Computed values

With transition-state theory on rev-vdW-DF2//r²SCAN+rVV10, we obtain for the ligand transfer F* + HCOOH → HCOO* + HF, which hands HCOO to a top Si atom (originally bonded to 3 O and 1 F) on α-cristobalite SiO₂(101) slab with a surface concentration of 4.9 F atoms per nm² (lateral cell area of 1.63 nm²) (remark: r2SCAN+rVV10 missed its lab check on barriers; the products lie above the transition state) a log10(rate/s⁻¹) per free site, from the gas at 1 Torr and 150 °C of -4.6, a log10(rate/s⁻¹) per free site, from the gas at 1 Torr and 250 °C of -3.6, a log10(rate/s⁻¹) per free site, from the gas at 1 Torr and 350 °C of -2.9, a log10 k_ads→TS (s⁻¹) at 150 °C, adsorbed state as reactant of 2.6, a log10 k_ads→TS (s⁻¹) at 250 °C, adsorbed state as reactant of 4.2 and a log10 k_ads→TS (s⁻¹) at 350 °C, adsorbed state as reactant of 5.3. Calculations on the etch step (*N)2SiF2 + HF(g) → (*N)SiF3 + *NH (HF breaking the Si-N back bond; once the site has reacted with 1 HF) on β-Si₃N₄(101̄0) with a mixed termination of 4.5 NH₂ nm⁻² and 4.5 NH nm⁻² (periodic slab with a lateral area of 1.32 nm²) with transition-state theory on r²SCAN+rVV10 (remark: this method missed its lab check on barriers) yield a log10(r/s⁻¹) for barrier crossing per vacant site from the gas at 1 Torr and 250 °C of -6.6, a log10(r/s⁻¹) for barrier crossing per vacant site from the gas at 1 Torr and 600 °C of -3.0, a log10 of the elementary-step rate constant in s⁻¹ from the adsorbed state at T = 25 °C of -18.7, a log10 of the elementary-step rate constant in s⁻¹ from the adsorbed state at T = 250 °C of -5.5 and a log10 of the elementary-step rate constant in s⁻¹ from the adsorbed state at T = 600 °C of 1.6. With transition-state theory on RPBE//r²SCAN+rVV10, we obtain for the etch step (*Ge)SiCl3 + Cl(g) → *Ge• + SiCl4(g) (Cl• breaking the last Si-Ge back bond, from the Si side; once the site has reacted with 2 Cl2) on 2×1-reconstructed Si₀.₅Ge₀.₅(100) surface, one Cl per dimer atom (at a site where one Si atom starts bonded to Cl at 2.07, Cl at 2.07, Cl at 2.09, Cl at 2.68, Ge at 2.55 Å, 1.22 nm² cell) (remark: r2SCAN+rVV10 missed its lab check on barriers; includes the strain of a crowded layer; one random arrangement of the alloy; semilocal DFT tends to lower or remove radicals' barriers; without the halogen atom's spin-orbit coupling) a log10(rate/s⁻¹) per free site, from the gas at 1 Torr and 25 °C of -0.4, a log10(rate/s⁻¹) per free site, from the gas at 1 Torr and 250 °C of 1.7 and a log10(rate/s⁻¹) per free site, from the gas at 1 Torr and 600 °C of 2.8. Calculations on the reaction GeH3SiH3(g) + H* → SiH3* + GeH4(g) (exchange with a surface group; the two bonds swap partners) at a surface Ge atom on H/Ge(110) (1.36 nm² slab cell) with transition-state theory on r²SCAN+rVV10 (remark: not checked against measurements) yield a log10(rate/s⁻¹) per free site from the gas at 1 Torr, 300 °C of -15.4, a log10(rate/s⁻¹) per free site from the gas at 1 Torr, 400 °C of -12.7, a log10(rate/s⁻¹) per free site from the gas at 1 Torr, 500 °C of -10.7, a log10 k_ads→TS (k in s⁻¹) at 300 °C of -6.3 and a log10 k_ads→TS (k in s⁻¹) at 400 °C of -3.5. Calculations on the reaction SiH2Br2(g) → SiH2Br* + Br* (dissociative adsorption; SiH2Br goes to the Si rest atom and Br to the Si adatom) at an adatom and the nearest rest atom (bare Si and bare Si) on clean adatom-covered Si(111)-(2×2) surface (1.54 nm² slab cell) with transition-state theory on HSE06-D3(BJ)//r²SCAN+rVV10 (remark: r2SCAN+rVV10 missed its lab check on barriers; a lower path may exist) yield a log10(rate/s⁻¹) per free site from the gas at 1 Torr, 400 °C of 3.2, a log10(rate/s⁻¹) per free site from the gas at 1 Torr, 600 °C of 2.9, a log10(rate/s⁻¹) per free site from the gas at 1 Torr, 800 °C of 2.7, a log10(rate/s⁻¹) per free site from the gas at 1 Torr, 1000 °C of 2.6, a log10 k_ads→TS (k in s⁻¹) at 400 °C of 9.7 and a log10 k_ads→TS (k in s⁻¹) at 600 °C of 10.3.